DFT results

SiC (space group Cmmm, #65), (001) in-plane biaxial strain of +0.8% | r2SCAN+D3(BJ) | d_max from C to its first coordination shell: 1.372 Å | εzz (z normal to the (001) plane): -0.200 %